Computed values

Ni2PdPtFe2 (P4/mmm)
functional: r2SCAN+rVV10
remark: doubtful: it includes the strain energy of another functional's geometry
formation energy: -0.09 eV per atom

Ba2SH2 (P-3m1)
functional: DFT-HSE06
formation energy: -1.26 eV per atom

Ga2Cu4AgLiS8 (Amm2)
functional: optPBE-vdW
remark: doubtful: it includes the strain energy of another functional's geometry
formation energy: -0.53 eV per atom

LaNiZn (P-62m)
functional: DFT-r2SCAN
formation energy: -0.37 eV per atom

Pd2GeSi (P4mm)
functional: DFT-HSE06
remark: doubtful: it includes the strain energy of another functional's geometry
formation energy: -0.54 eV per atom

ordered MgBr0.5I1.5 (Pm)
functional: DFT (LDA)
remark: doubtful: it includes the strain energy of another functional's geometry
formation energy: -1.50 eV per atom

Ca3SiO4Br2 (P-1)
functional: GAM
remark: doubtful: it includes the strain energy of another functional's geometry
formation energy: -2.52 eV per atom

HfZr2Rh3 (Immm)
functional: DFT-r2SCAN
formation energy: -0.92 eV per atom

TaHfS2Se2 (Cm)
functional: r2SCAN+D3(BJ)
formation energy: -1.37 eV per atom

Ni2TiMgSb2 (I-42d)
functional: DFT-HSE06
formation energy: -0.68 eV per atom

SnTiHf2Te2S6 (Pm)
functional: rev-vdW-DF2
formation energy: -1.15 eV per atom

Cu2IrMg4 (R-3m)
functional: DFT-r2SCAN
formation energy: -0.15 eV per atom

MgGa2 (P63/mmc)
functional: PET-OMAD-S (machine-learned potential)
formation energy: -0.14 eV per atom
experiment: MgGa2 (phase not stated): formation enthalpy -27.72 kJ/mol (derived from measured fusion and liquid mixing enthalpies, fusion and mixing calorimetry)

Ga6PtNi3La (Amm2)
functional: DFT (LDA)
remark: doubtful: it includes the strain energy of another functional's geometry
formation energy: -0.59 eV per atom

Ga3Co2V (P4/mmm)
functional: DFT-PBEsol
formation energy: -0.28 eV per atom

NiCoB (Fdd2)
functional: DFT-HSE06
remark: doubtful: it includes the strain energy of another functional's geometry
formation energy: 0.06 eV per atom